Computed values

When an unsupported 6-cation-layer (001) slab cleaved from ferroelectric o-HfO2 (Pca21) (polar axis c, 1×2 cell, with 2 × (OH⁻ added on the positive face and H⁺ added on the negative face), doped with 2 Al for Hf and 1 O vacancy per 52 Å² cell, dopants in the outermost cation layer at the polarization's positive face) is calculated with one-shot HSE06 on r²SCAN+rVV10 orbitals and geometries (remark: not checked against measurements; includes a lasting rearrangement of the host), the energy of solution with corundum consumed and monoclinic HfO2 released is 0.253 eV per Al.
When a free-standing (001) film of 6 cation layers cut from polar orthorhombic (Pca21) ZrO2 (polar axis c, 1×2 cell, with 2 × (OH⁻ added on the positive face and H⁺ added on the negative face), doped with 2 Al for Zr and 1 O vacancy per 53 Å² cell, dopants in the middle layers) is calculated with r²SCAN on r²SCAN+rVV10 geometries (remark: not checked against measurements; the doped film is only metastable), the energy of solution with corundum consumed and monoclinic ZrO2 released is 0.985 eV per Al.